Q: What does r²SCANh give for AgCdCuI₄ (C2) (remark: doubtful: it includes the strain energy of another functional's geometry)?
A: The Ag₂CdI₄–Cu₂CdI₄ mixing energy (I4̄2m endmembers as reference) is -0.941 meV atom⁻¹.